compound & symmetry & method & ρλ along the worst axis [×10⁻¹⁶ Ω m²] \\
\hline
CaZrPt & P4/nmm & r2SCAN & 54.7 \\